With PBEsol+SOC, we obtain for Mn₂Pt₃Cu in P4/mmm, #123 a net magnetic moment μ of 0.00 Bohr magnetons per atom. Calculations on MnCo₅Sb in P4/mmm, #123 with PBEsol (remark: doubtful: the cells may be in different spin or electronic states, so their differences needn't come from the stated change) yield a net magnetic moment μ of 0.02 Bohr magnetons per atom. Calculations on IrCo7 in Fm-3m with PBEsol yield a net magnetic moment μ of 1.44 Bohr magnetons per atom. When Fe3Ge (Ni3Sn type (D019), P63/mmc) is measured, the saturation moment per atom is 1.65 μB (extrapolated to 0 K). Calculations on Fe₃Ge in Pm3̄n, #223 with AM05 yield a net magnetic moment μ of 1.78 Bohr magnetons per atom. With HSE06, we obtain for Cs₃CuF₆ in P1̄, #2 (at 4 GPa) a net magnetic moment μ of 0.20 Bohr magnetons per atom. Calculations on CrGaNbVO₈ in Cm, #8 with r2SCAN yield a net magnetic moment μ of 0.25 Bohr magnetons per atom. Calculations on Ni₉In₂Sb in P3̄m1, #164 with r2SCAN yield a net magnetic moment μ of 0.12 Bohr magnetons per atom. With optPBE-vdW, we obtain for TiVBr₆ in P3̄1m, #162 a net magnetic moment μ of 0.00 Bohr magnetons per atom. With r2SCAN, we obtain for InMnVCl₆ in P312, #149 a net magnetic moment μ of 0.78 Bohr magnetons per atom. Calculations on CuMn₂As₂O₈ in P1̄, #2 (cell parameters taken from CuZn₂As₂O₈) with r2SCAN+rVV10 yield a net magnetic moment μ of 0.84 Bohr magnetons per atom. Calculations on VPd₂Cu in I4/mmm, #139 with r2SCAN yield a net magnetic moment μ of 0.00 Bohr magnetons per atom. Calculations on WFe₂Ni in P4/mmm, #123 (at 5 GPa) with AM05 yield a net magnetic moment μ of 0.44 Bohr magnetons per atom. With TPSS, we obtain for Co₃Ge in Pm3̄m, #221 a net magnetic moment μ of 0.78 Bohr magnetons per atom. With LDA, we obtain for LuScTi4Co6 in I4/mmm a net magnetic moment μ of 0.00 Bohr magnetons per atom. With HSE06, we obtain for CoCu in Pm3̄m, #221 a net magnetic moment μ of 1.12 Bohr magnetons per atom. Calculations on Sr₂CuAuO₄ in P4/mmm, #123 with LAK yield a net magnetic moment μ of 0.04 Bohr magnetons per atom.